According to PBE, CsBaBr2Cl (space group Pnma) has a calculated smallest direct band-gap energy E_g,dir of 4.45 eV.

At the r²SCAN level, KSi2O3N (space group P21) shows a magnetic moment per atom of 0.00 Bohr magnetons per atom.

At the r²SCAN+U level, MgVO2 (space group R-3m) shows an average volume per atom of 9.7 A^3/atom.

At the r²SCAN level, Na3(O2)2 (space group P-4m2) shows a magnetic moment per atom of 0.14 Bohr magnetons per atom.